First-principles data

BrCaO2Pu (No. 11) by r²SCAN shifted to the HSE06 gap -> computed E_onset − E_g 0.05 eV, energy at which direct absorption first reaches 10 per micrometre 2.67 eV, direct absorption coefficient at 589 nm 0.00 per μm, ideal solar cell efficiency for a 0.5 μm thick absorber with direct absorption only 10.3 %